## SrMn2P2 (space group I4/mmm, No. 139), temperature: 600 K
r2SCAN results
median group velocity of heat-carrying phonons along the direction of lowest thermal conductivity: 1.9 km/s
median lifetime of phonons carrying heat along the worst-conducting direction: 5.0 ps

## CsDyMo2O8 (space group P2/c, No. 13), temperature: 300 K
r2SCAN results
median group speed of heat-carrying modes in the direction of best heat conduction: 1.4 km/s
median heat-carrier lifetime in the most thermally conductive direction: 1.3 ps